Compound  Symmetry  Case  Theory  Result  experiment
Al2Ti6C (20-21)  P-3m1  -  r2SCAN  surface energy σ 1.94 J/m^2  -
MoNiB2  Pnma  (210) surface, no spin  r2SCAN  surface energy σ 2.52 J/m^2  -
Sc3As2  Pnma  -  r2SCAN  formation energy -1.31 eV per atom  -
Mo4Ta3Ti2  I4/mmm  spin-orbit: if heavy  Ziman's formula (on r2SCAN's electron-phonon coupling, with PBEsol's spin-orbit correction)  temperature coefficient of the phonon-limited resistivity at 300 K (r2SCAN, with any spin-orbit correction) 0.362 % per K  -
PtFe5  Cmmm  -  r2SCAN  max. atomic moment 2.98 μB; saturation magnetization 2.27 T; magnitude of the spin polarization at the Fermi level 31 %; energetic preference for ferromagnetism over the lowest-lying alternative ordering 192 meV per magnetic atom  -
In5AgLa  P4/mmm  -  r2SCAN  electron-phonon resistivity at 300 K 23.2 uOhm cm  -
Mg4PdCu  I422  -  r2SCAN  total magnetic moment per atom 0.00 μB per atom  -
CaO2 (calcium dioxide)  I4/mmm  -  r2SCAN  total magnetic moment per atom 0.00 μB per atom  -
Ni3SrGe2 (10-13)  P6_3/mmc  no spin  r2SCAN  surface energy σ 1.29 J/m^2  -
Al6MgO10  Cm  -  r2SCAN  formation energy -3.25 eV per atom  -
RuNi2  Immm  -  r2SCAN  total magnetic moment per atom 0.68 μB per atom  -
Sr6ScGaB6O18  R-3  -  HSE06  theoretical smallest direct band-gap energy E_g,dir 6.77 eV; theoretical density 4.31 g/cm³; E_compound − E_competing phases 2 meV/atom  -
La5Te7  C2/m  -  r2SCAN+rVV10  modulus of rigidity (G) 20 GPa; tensile modulus 53 GPa  -
In2AuLa  I4/mmm  -  r2SCAN  modulus of rigidity (G) 21 GPa; tensile modulus 57 GPa  -
HgCu2O4  P-1  -  r2SCAN  mean atomic volume 13.2 Å³ per atom  -
V2NbC  C2/m  -  r2SCAN, from the Fermi surface  ⟨ħω_p⟩ 3.77 eV  -
SrKN4  C2/m  -  r2SCAN+rVV10  total magnetic moment per atom 0.00 μB per atom  -
TaW  Cmmm  (111) surface  r2SCAN+rVV10  E_vac − E_F 4.91 eV  -
Li2SnSe3  Cc  (001) surface  r2SCAN+rVV10  surface energy σ 0.54 J/m^2  -
γ-germanium monotelluride  -  -  HSE06  theoretical bandgap energy 0.58 eV  GeTe (amorphous): optical gap 0.7 eV (amorphous)
Sb2AsS2  C2/m  -  r2SCAN  ε_∞ (r2SCAN) 18.18  -
YCa4Te5  I4/mmm  -  r2SCAN+rVV10, with independent particles  k (film, λ = 193 nm) 1.94; real part of the film's complex refractive index at 193 nm 1.92  -
Al6Ga2Fe  P-62m  -  r2SCAN+rVV10, from the optical spectrum  ω_p,intra 5.02 eV  -
Ni5Ho2B4  C2/m  -  r2SCAN  modulus of rigidity (G) 83 GPa; tensile modulus 214 GPa  -